Simulation summary

At the r2SCAN molecular dynamics level, one impact of a neutral 4 eV Xe atom on bare (111) face of Pt (incidence angle 45° from the surface normal, impact parameters 1.40 and 1.12 Å to two top-layer Pt atoms, slab at 0 K, depth measured from the topmost host atom, positive inward) (remark: one trajectory, not a mean) shows a depth of the projectile at t = 1.3 fs of -4.32 Å, a depth of the projectile at t = 27.2 fs of -3.86 Å, a depth of the projectile at t = 53.7 fs of -3.40 Å, a depth of the projectile at t = 80.2 fs of -2.93 Å, a depth of the projectile at t = 107.4 fs of -2.48 Å and a depth of the projectile at t = 136.8 fs of -2.10 Å.